DFT results

LiLuOS (No. 129), in the LiLaOS lattice
functional: r2SCAN
⟨d_NN⟩: 2.389 Å
average Lu-site bond length (4 nearest neighbors): 2.249 Å

In2SeBrCl3 (No. 42)
functional: SCAN+rVV10
formation energy: -0.68 eV atom⁻¹